Simulation summary

[PET-OMat-S (machine-learned potential)] Ti2MoZn (Fm-3m, cubic) (remark: without LO-TO splitting): maximum zone-center phonon frequency (no LO-TO splitting) = 235 cm^-1
[DFT-r2SCAN] InGa2AlSb4 (I-4, tetragonal), +2% strain applied along the [110] axis (remark: without LO-TO splitting): maximum zone-center phonon frequency (no LO-TO splitting) = 297 cm^-1